DFT results

Calculations on RbTlF2 in Amm2 with RPA@r2SCAN yield a ΔE_f of -2.28 eV atom⁻¹. With HSE06 hybrid DFT, we obtain for Mg3InTe4 in No. 65 (remark: doubtful: it includes the strain energy of another functional's geometry) a ΔE_f of -0.78 eV atom⁻¹. Calculations on C4H9NO4Se in Pc (-0.8% biaxial strain in the (001) plane) with r2SCAN+D3(BJ) (remark: doubtful) yield an electron band mass of 2.78 m0. With rev-vdW-DF2, we obtain for SnZn4SSe4 in R3m a calculated band gap of 0.00 eV.